Calculated properties

LAK on r2SCAN geometries run on non-crystalline In-Ga oxide of metal composition In:Ga = 1:5, O atom (bonded to 3 Ga; 3.61 Å from the defect) at interstitial H (charge +1; as a hydroxyl; nearest metals Ga at 2.4 Å, Ga at 2.6 Å, Ga at 2.9 Å, Ga at 2.9 Å and In at 3.1 Å) (remark: such values missed their lab check; a learned potential made the glass; includes a lasting rearrangement of the glass) finished: C_Q(¹⁷O) = 3.65 MHz
r2SCAN with semicore states run on amorphous In-Ga-Zn oxide (In:Ga:Zn = 2:3:1), O atom (bonded to 2 In, 1 Ga and 1 Zn at 1.93 to 2.21 Å), defect-free, quenched sample 3 (remark: such values missed their lab check; a learned potential made the glass) finished: C_Q(¹⁷O) = 2.32 MHz
LAK on r2SCAN geometries run on non-crystalline Ga-Zn oxide of metal composition Ga:Zn = 2:1, O atom (bonded to 1 Ga and 2 Zn at 1.81 to 2.04 Å), defect-free, melt-quenched sample 7 (remark: such values missed their lab check; a learned potential made the glass; the sign means little, as η is near 1) finished: C_Q(¹⁷O) = 3.19 MHz
HSE06 on r2SCAN geometries run on amorphous indium gallium zinc oxide with an atomic ratio of In:Ga:Zn = 1:4:1, O atom (bonded to 1 In and 2 Ga; 3.62 Å from the defect) at interstitial H (charge -1; as H on metal; nearest metals Zn at 1.8 Å, In at 1.9 Å, Ga at 2.9 Å, Zn at 2.9 Å and In at 3.1 Å) (remark: such values missed their lab check; a learned potential made the glass; usually not the lowest form at this charge) finished: C_Q(¹⁷O) = 4.82 MHz